Simulation summary

We ran PET-OMat-S (machine-learned potential) on Y2Co2Cu (Immm) and found that its E_f is -0.20 eV atom⁻¹.
We ran mBEEF on CaCu4In (F-43m) and found that its E_f is -0.20 eV atom⁻¹.
When Pb2InTaO6 (P4/mmm) is calculated with PBEsol, the E_f is -1.86 eV atom⁻¹.
We ran SevenNet-l3i5 (machine-learned potential) on TaNbMo2 (Fm-3m) and found that its E_f is -0.19 eV atom⁻¹.